When C1 K1 O3 Rb1 (No. 15) is calculated with r²SCAN (remark: elastically unstable), the elastic modulus c$_{11}$ is 83.3 GPa, the elastic modulus c$_{12}$ is 29.5 GPa, the elastic modulus c$_{13}$ is 22.0 GPa, the elastic modulus c$_{22}$ is 82.9 GPa, the elastic modulus c$_{23}$ is 20.5 GPa and the elastic modulus c$_{33}$ is 41.3 GPa.